{"compound": "ZrTiW2Si8", "space_group": "#21", "method": "DFT-r2SCAN", "lattice constant a [Å]": 8.433, "lattice constant b [Å]": 8.578, "lattice constant c [Å]": 4.745}
{"compound": "Ti2Ni2Zn3", "space_group": "#166", "system": "cobalt substitutional on nickel, site fraction 1/8", "method": "DFT-r2SCAN", "lattice constant a [Å]": 4.225, "lattice constant c [Å]": 18.67, "mean distance from the doped site to its 11 nearest neighbours [Å]": 2.590, "change in volume per atom [%]": -0.083}
{"compound": "Ti2V2GeSi", "space_group": "P4mm", "system": "Nb substituting for V, 1 in 8", "method": "DFT-r2SCAN", "lattice constant a [Å]": 3.569, "lattice constant c [Å]": 7.025, "mean distance from the doped site to its 8 nearest neighbours [Å]": 2.602, "change in volume per atom [%]": 1.723}
{"compound": "Ba4AuGa", "space_group": "P4/mmm", "system": "La substituting for Ba (next to 5 Ba and 4 Ga), 1 in 16", "method": "DFT-r2SCAN", "lattice constant a [Å]": 4.066, "lattice constant c [Å]": 15.46, "mean distance from the doped site to its 9 nearest neighbours [Å]": 3.616, "change in volume per atom [%]": -1.962}
{"compound": "KTcCl3", "space_group": "#9", "system": "selenium substitutional on chlorine (site 1 of 6), site fraction 1/24", "method": "DFT-r2SCAN", "lattice constant a [Å]": 8.430, "lattice constant b [Å]": 14.09, "lattice constant c [Å]": 8.751, "mean distance from the doped site to its 2 nearest neighbours [Å]": 2.440, "change in volume per atom [%]": 0.433}
{"compound": "Hf5Fe2Au", "space_group": "#140", "method": "DFT-r2SCAN", "lattice constant a [Å]": 7.204, "lattice constant c [Å]": 11.28}
{"compound": "Cd5Hg3Te8", "space_group": "#42", "method": "DFT-r2SCAN", "lattice constant a [Å]": 9.328, "lattice constant b [Å]": 18.59, "lattice constant c [Å]": 13.06}
{"compound": "HfSn4S3Se7", "space_group": "#156", "system": "aluminum substitutional on tin (site 3 of 4), site fraction 1/12", "method": "r2SCAN+rVV10", "lattice constant a [Å]": 3.744, "lattice constant c [Å]": 30.44, "mean distance from the doped site to its 6 nearest neighbours [Å]": 2.540, "change in volume per atom [%]": -1.810}